Calculated properties

r²SCAN run on Sc3In3Sb2Se4 (P-1) finished: DOS within ~0.4 eV of EF = 0.142 states/eV per atom
r²SCAN run on Ba3Mn2FeO9 (P3m1), (0001)-plane biaxial strain: +0.75% finished: DOS within ~0.4 eV of EF = 0.470 states/eV per atom, spin polarization near the Fermi level = 30.07 %, maximum site-projected spin moment = 3.588 Bohr magnetons, strain energy Es = 1.138 meV per atom, average in-plane stress (tensile positive) = 2.365 GPa
r2SCAN+rVV10 run on TaMo3S8 (Imm2), with the lattice vectors of TaMo3Se8 finished: DOS within ~0.4 eV of EF = 0.242 states/eV per atom
rMS-RPBEl run on Nb4Co3Ni3Al2 (Pm) finished: DOS within ~0.4 eV of EF = 1.136 states/eV per atom
HSE12s run on GaAl2N2As (P3m1), (10-10)-plane biaxial strain: +1.5% finished: DOS within ~0.4 eV of EF = 0.090 states/eV per atom
HSE06 run on Ni2Pd2Au3In2 (P-1), ordered, space group P-1, 57% unlike pairs finished: DOS within ~0.4 eV of EF = 0.304 states/eV per atom
PBEsol+D3(BJ) run on In8B2AsPSb8 (C222) finished: DOS within ~0.4 eV of EF = 0.119 states/eV per atom
BLYP run on Zr3As4 (I-43d) finished: DOS within ~0.4 eV of EF = 0.252 states/eV per atom
LAK run on Re2Sn3Te10 (P-3m1) finished: DOS within ~0.4 eV of EF = 0.627 states/eV per atom
r²SCAN run on Ge2Si9C5 (R3m) finished: DOS within ~0.4 eV of EF = 0.161 states/eV per atom
r²SCAN run on cubic PuAl3, (001)-plane biaxial strain: +3% finished: DOS within ~0.4 eV of EF = 0.949 states/eV per atom, maximum site-projected spin moment = 5.158 Bohr magnetons, strain energy Es = 12.44 meV per atom, average in-plane stress (tensile positive) = 4.335 GPa
PBEsol+D3(BJ) run on NpSi3 (P4/mmm) finished: DOS within ~0.4 eV of EF = 1.095 states/eV per atom, maximum site-projected spin moment = 1.851 Bohr magnetons